- Au_5/β-Mo₂N(001) (bare surface), lowest-energy isomer identified, without surface reaction: RPBE (remark: the same calculation in r2SCAN+rVV10 missed its lab check) energy gain per atom on clustering of isolated adatoms (positive if clustering is favourable) -0.06 eV, dissociation energy for loss of one atom as an isolated adatom 0.32 eV, formation energy per atom relative to the bulk metal -0.39 eV, mean adsorption energy per atom relative to free atoms (positive = exothermic) 2.85 eV, fragmentation energy into adsorbed clusters of 3 and 2 atoms 1.60 eV
- Bi cluster with 4 atoms on Cu(111), lowest-energy isomer identified, without surface reaction: GGA-PBEsol (remark: the same calculation in r2SCAN+rVV10 missed its lab check; a larger cell may hold a lower, longer shape) energy gain per atom on clustering of isolated adatoms (positive if clustering is favourable) 0.32 eV, dissociation energy for loss of one atom as an isolated adatom 0.40 eV, mean adsorption energy per atom relative to free atoms (positive = exothermic) 3.58 eV, fragmentation energy into adsorbed clusters of 2 and 2 atoms 0.60 eV